monoclinic Al2HgCu2S5 (space group #9) was studied in DFT (r2SCAN) (remark: doubtful: it includes the strain energy of another functional's geometry), where its energy relative to the Cm ordering with 68% unlike pairs equals 30.99 meV atom⁻¹.